Calculated properties

| crystal | space group | theory | result |
|---|---|---|---|
| In4P3As on InAs (ε = +0.5%) with cation-first stacking | - | DFT-PBEsol | unsigned barrier strain 3.16 % |
| tetragonal LaAuAl3 | I4mm, #107 | DFT-PBE | E_f -0.7 eV atom⁻¹ |